Cu3Si in C2/m, Bi substituting for Si, 1 in 8 by PET-MAD-S 1.6 (machine-learned potential) => substitution energy 1.93 eV
ordered Cs0.5Rb0.5CdP in P-3m1, (11-20)-oriented surface, 11.0 Å film by mBEEF => electron affinity 2.59 eV